DFT results

Compound; Space group; Case; Theory; Remark; Calculated electronic band gap [eV]; measured
InF3; R-3c; -; PBE0@PBE; -; 7.17; band gap = 8.2 eV
Hf1 O4 Zr1; P-4m2, No. 115; +1.2% shear strain between [001] and [110]; HSE06@PBE; -; 6.30; -
KLi2BN2; I4/mmm; +1.5% biaxial strain in the (110) plane; PBEsol; -; 3.38; -
Al1 In2 N3; Imm2, No. 44; -; HSE06@PBE; -; 1.58; -
corundum-type Ga2O3; -; -; PBEsol+D3(BJ); -; 2.30; band gap = 5.1 eV (α, corundum)
rhombohedral KNbO3; R3m, No. 160; -; r²SCAN; doubtful; 2.71; -
Ge1 Ni3 Pd1 Si3; Pm, No. 6; +1% biaxial strain in the (100) plane; PBEsol; -; 0.00; -
AlGeSiO6; P2; +1.6% biaxial strain in the (001) plane, other dimensions held; LDA; -; 0.00; -